DFT results

At the r2SCAN+U, at the excited state's structure level, CaSiN2 (I-42d) shows a depth of Eu²⁺'s 5d level below the conduction band of 1.15 eV. At the r2SCAN+rVV10 level, UTaO5F (P-1) (orbitals: F O Ta U) shows a share of U f at the bottom of a free layer's empty states of 85 %. According to VASP (PBEsol with hybrid band edges), SnSe (dopant: Na, doping density: 10^18.83/cm³, growth: 370 °C at anion share 1) has a log10 of the holes per cm³ of 18.86, a log10 of the compensating charge per cm³ of 12.55, a log10 of the solubility per cm³ of 19.69 and a supersaturation of -0.230 eV. At the hybrid DFT (HSE06) level, YAgSe2 (P212121) shows a computed least direct gap of 2.05 eV.